Simulation summary

SiSe2 in Ibam by SCAN0 => calculated band-gap energy 3.81 eV; vs expt.: SiSe2 (phase not stated): band gap = 2.4 eV
TmCuGe in No. 186, -1.2% [11-20] uniaxial strain by HSE06 => density of electronic states g(E) within roughly 0.2 eV on either side of the Fermi level 0.167 states/eV per atom, electron spin polarization in an energy window around EF 19.00 %, largest local magnetic moment (spin contribution) 2.006 μB